DFT results

When gaseous Ag(CNMe) (name: (methyl isocyanide)silver) is calculated with ωB97M-V//ωB97X-D3(BJ), the change in the cation's energy on relaxing from the neutral's geometry is -0.26 eV and the change in the anion's energy on relaxing from the neutral's geometry (the anion is in loosely held pieces) is -1.21 eV.